crystal & system & method & remark & result \\
\hline
an O vacancy near the interface of amorphous SiO2 on amorphous InGaZnO4 & 6.4 Å into the amorphous InGaZnO4 from interface 1 & HISS & one site in one model; one charge is only metastable; the glass itself may hold the carrier; the defect moves or rebonds away from this site; a lower structure may be missing; the same calculation in HSE06 missed its lab check & transition level above valence band of amorphous InGaZnO4 (+2/0) 3.81 eV \\
W substituting for Ga near the a-Al2O3/a-InGaZnO4 interface & within a-InGaZnO4, 0.6 Å beyond interface 2, first shell of 5 O & r2SCAN meta-GGA & one site in one model; one charge is only metastable; the glass itself may hold the carrier; an unsure charge correction & transition level above valence band of amorphous InGaZnO4 (+2/+1) 2.35 eV \\